{"compound": "Sr3Mo2O7", "space_group": "C2/c", "method": "r2SCAN+U", "computed E_P at the smallest direct gap [eV]": 0.00, "computed absorption onset relative to the band gap [eV]": 0.38, "birefringence at 589 nm": 2.386, "refractive index at a wavelength of 589 nm": 1.80}
{"compound": "SrCaCd2O4", "space_group": "R-3m", "method": "r²SCAN", "computed E_P at the smallest direct gap [eV]": 0.02}
{"compound": "alpha-Cu(IO3)2", "expt.": "refractive index 1.94 (α, single crystal, at 589 nm, middle principal value)", "method": "r2SCAN+U", "computed E_P at the smallest direct gap [eV]": 0.04, "computed absorption onset relative to the band gap [eV]": 0.05, "birefringence at 589 nm": 0.335, "refractive index at a wavelength of 589 nm": 2.34}
{"compound": "Ga2Te3", "space_group": "Cc", "method": "r²SCAN", "computed E_P at the smallest direct gap [eV]": 0.16}
{"compound": "V2SiO4", "space_group": "Fd-3m", "method": "r2SCAN+U", "computed E_P at the smallest direct gap [eV]": 0.39, "computed absorption onset relative to the band gap [eV]": 0.05, "birefringence at 589 nm": 0.058, "refractive index at a wavelength of 589 nm": 2.25}
{"compound": "MgV4O10", "space_group": "P-1", "method": "r2SCAN+U", "computed E_P at the smallest direct gap [eV]": 0.04, "computed absorption onset relative to the band gap [eV]": 0.38, "birefringence at 589 nm": 0.329, "refractive index at a wavelength of 589 nm": 2.42}